rhombohedral MoSiC2 [#160] | PET-OMat-S (machine-learned potential) (remark: without LO-TO splitting) | highest phonon wavenumber at q = 0 (without LO–TO splitting): 760 cm-1
LaLuTa2O8 [C2], +1% biaxial strain in the (001) plane | DFT (PBE) | d_max from O to its first coordination shell: 1.956 Å | ε⊥ (normal to the (001) plane): -0.903 %